DFT results

Within Boltzmann equation in PET-MAD, on a structure that the potential relaxed and DFT didn't, Hg3BeTe4 (I-42m) (temperature: 300) is found to have an average lattice thermal conductivity at 300 K from the Boltzmann transport equation with a machine-learned potential of 1.15 W/(m K), an average isotopically pure lattice thermal conductivity at 300 K (BTE, machine-learning potential) of 1.15 W/(m K), an avg. phonon linewidth/frequency (300 K, BTE, ML potential) of 4.46 %, a ratio of coherences' conductivity κC to total lattice thermal conductivity at 300 K (Boltzmann equation, machine-learned force field) of 7.00 %, a 4-phonon scattering normalised by total scattering for heat-transporting modes at 300 K (phonon Boltzmann equation, MLFF) of 27.2 % and a phonon mean-free-path at a normalised accumulated thermal conductivity of 0.5 at 300 K (Peierls–Boltzmann equation, ML interatomic potential) of 116.5 nm. CuCrO₄ (#2) (temperature: 300) was studied in Boltzmann equation in PET-OMat, on a structure that the potential relaxed and DFT didn't (remark: without scattering by spins), where its average lattice thermal conductivity at 300 K from the Boltzmann transport equation with a machine-learned potential equals 2.58 W/(m K), its κph at 300 K along the most thermally conductive direction, from the BTE using a machine learning potential (MLP) equals 3.76 W/(m K), its smallest eigenvalue of κ_lat (ML potential, phonon BTE, T = 300 K) equals 1.02 W/(m K), its ratio of largest to smallest principal lattice thermal conductivity at 300 K from the phonon Boltzmann equation with a machine-learnt potential equals 3.68, its average isotopically pure lattice thermal conductivity at 300 K (BTE, machine-learning potential) equals 2.59 W/(m K) and its a-axis lattice thermal conductivity at 300 K (BTE, machine-learned potential) equals 1.76 W/(m K).